compound & space group & system & functional & remark & average nearest-neighbor distance ⟨dNN⟩ [Å] & film thickness measured between the outermost atomic centers [Å] & minimum interatomic distance [Å] \\
\hline
Li2O & Fm-3m & (311) surface, 9.7 Å film & HSE06 & - & 1.847 & 8.676 & 1.700 \\
tetragonal CrPd₈(100) surface & I4/mmm & t_film = 8.2 Å & PBEsol & not the ground state & 2.663 & 6.714 & 2.639 \\